Simulation summary

vdW-DF-cx predicts that Be$_{3}$HgS$_{2}$Te$_{2}$ in No. 160 has a hole mass (harmonic mean over directions) of 0.327 m_e.

PBEsol gives Ga2Al2SnO8 in C2/m (+2% biaxial strain in the (100) plane) (remark: doubtful) a hole mass (harmonic mean over directions) of 2.927 m_e.

WC gives LaLuO$_{6}$Y$_{2}$ in No. 6 (-1% uniaxial strain along [010]) a hole mass (harmonic mean over directions) of 1.047 m_e.

PW91 predicts that t-zirconium(IV) oxide (+1% uniaxial strain along [001], other dimensions held) (remark: doubtful) has a hole mass (harmonic mean over directions) of 1.252 m_e.

PBE gives TaNbO5 in Pm (+1.5% uniaxial strain along [001]) (remark: doubtful) a hole mass (harmonic mean over directions) of 2.119 m_e.

r2SCAN gives a sheet of Zr2S3Se (on the lattice of Sn2S3Se) a hole mass (harmonic mean over directions) of 0.251 m_e.

LDA predicts that magnesium metasilicate in No. 12 (+2% biaxial strain in the (001) plane, other dimensions held) (remark: doubtful) has a hole mass (harmonic mean over directions) of 6.248 m_e.

PBE predicts that Ba3HfZr2O9 in P4/mmm (at 3 GPa) (remark: doubtful) has a hole mass (harmonic mean over directions) of 1.187 m_e.

SCAN predicts that Sr2HfTiO6 in Pmm2 (remark: doubtful) has a hole mass (harmonic mean over directions) of 1.329 m_e.

PBEsol predicts that HfN$_{2}$OTi in No. 8 (+1.12% shear strain between [100] and [010]) has a hole mass (harmonic mean over directions) of 0.789 m_e, an energy relative to the unstrained cell of 0.473 meV/atom and a shear stress of 1.293 GPa.

optB88-vdW gives LuO$_{3}$Y in No. 164 a hole mass (harmonic mean over directions) of 1.112 m_e.

rSCAN predicts that Cu$_{4}$OS in No. 215 has a hole mass (harmonic mean over directions) of 0.409 m_e.

PBEsol+U gives Mg4TiSiO8 in F-43m a hole mass (harmonic mean over directions) of 2.175 m_e.

PBE+D3 gives B3 aluminum monophosphide a hole mass (harmonic mean over directions) of 0.349 m_e.

PBE gives Cl$_{6}$Cs$_{2}$GePb in No. 123 a hole mass (harmonic mean over directions) of 0.171 m_e.

PBE predicts that O$_{6}$PtSSr$_{2}$ in No. 87 has a hole mass (harmonic mean over directions) of 1.741 m_e.

PBEsol predicts that La2YAlO6 in P3m1 has a hole mass (harmonic mean over directions) of 3.889 m_e.

PBEsol predicts that Al2MoO6 in P-31m has a hole mass (harmonic mean over directions) of 0.765 m_e, a shear modulus (Hill average) of 166.9 GPa, a Young's modulus (Hill average) of 409.5 GPa, an elastic constant C11 of 448.0 GPa and an elastic constant C12 of 142.8 GPa.

PBE predicts that Br$_{2}$OSr$_{2}$ in No. 65 (remark: doubtful) has a hole mass (harmonic mean over directions) of 1.468 m_e.

SCAN gives a 2D sheet of Bi$_{2}$GeTe$_{4}$ (+1% uniaxial strain along a shortest lattice vector) a hole mass (harmonic mean over directions) of 0.487 m_e.

r2SCAN gives AlAsIn$_{2}$P$_{2}$ in No. 156 (-1.5% biaxial strain in the (0001) plane) a hole mass (harmonic mean over directions) of 0.207 m_e.

r2SCAN gives GaLuO$_{3}$ in No. 146 (remark: doubtful) a hole mass (harmonic mean over directions) of 3.353 m_e.

rSCAN gives Ga3Al3P5As in P3m1 (-0.5% biaxial strain in the (0001) plane) a hole mass (harmonic mean over directions) of 0.367 m_e.

PBE gives O$_{6}$Pb$_{2}$SnTi in No. 123 (remark: doubtful) a hole mass (harmonic mean over directions) of 0.528 m_e.

LDA gives Pb4SSeTe2 in C2/m, #12 (remark: doubtful: the gap is so narrow that the bands may be inverted) a hole mass (harmonic mean over directions) of 0.085 m_e.

mBJ predicts that Be$_{2}$ClGaN$_{2}$ in No. 187 (remark: doubtful) has a hole mass (harmonic mean over directions) of 0.830 m_e.

PBE gives cubic SrTiO3 in Pm-3m (-1% uniaxial strain along [001]) (remark: doubtful) a hole mass (harmonic mean over directions) of 1.187 m_e.

vdW-DF predicts that In2Ga2SSe3 in P3m1 (-3% biaxial strain in the (0001) plane) has a hole mass (harmonic mean over directions) of 0.434 m_e.

GLLB-SC predicts that zirconium titanate in No. 47 has a hole mass (harmonic mean over directions) of 2.857 m_e.

PBEsol predicts that Al$_{5}$AsP$_{4}$ in No. 82 (-3% biaxial strain in the (001) plane) has a hole mass (harmonic mean over directions) of 0.330 m_e, an energy relative to the unstrained cell of 15.39 meV/atom and a mean in-plane stress, positive in tension of -4.017 GPa.

PBE gives BNT in No. 121 (remark: doubtful) a hole mass (harmonic mean over directions) of 1.868 m_e.

r2SCAN gives Ga2In3AlN6 in Amm2 a hole mass (harmonic mean over directions) of 0.539 m_e.